First-principles data

trigonal Au1 Ni2 in P-3m1, on the lattice of Rh2Au; r2SCAN-L (remark: doubtful); magnetization M: 0.47 μ_B/atom
trigonal O1 Se1 Si1 in P3₁; r²SCAN; B_0: 48 GPa
AgInTe2 in Pmc21; HSE; calculated band gap E_g: 0.76 eV; vs experiment: AgInTe2 (chalcopyrite, I-42d): band gap = 0.95 eV (thermal gap at 0 K)
tetragonal Ag1 Cu1 In2 S4 in I-42m; N12; ΔE_f: -0.39 eV atom⁻¹